Simulation summary

formula & case & method & remark & result \\
\hline
vacuum-separated ZrO2 (101) slab containing 6 cation planes and constructed from the tetragonal structure (space group P42/nmc) & indexed on a 3.6 × 3.6 × 5.2 Å cell, bare, doped with 2 Sm for Zr and 1 O vacancy per 45 Å² cell, dopants in the middle layers & PBEsol on r²SCAN+rVV10 geometries & not checked against measurements; the doped film is only metastable & solution energy of Sm taking up bixbyite Sm2O3 and giving off monoclinic ZrO2 -0.225 eV per Sm; magnitude of the doping-induced change in the vacuum-level step 0.06 eV \\
Pca2_1 HfO2 (100) slab in vacuum (6 cation layers) & polar axis c, 1×2 cell, bare, doped with 2 Sm for Hf and 1 O vacancy per 51 Å² cell, dopants in the outermost cation layer & LDA on r²SCAN+rVV10 geometries & not checked against measurements; the doped film is only metastable & solution energy of Sm taking up bixbyite Sm2O3 and giving off monoclinic HfO2 -0.263 eV per Sm; change in E_vac(dopant side) − E_vac(far side) due to doping -1.38 eV \\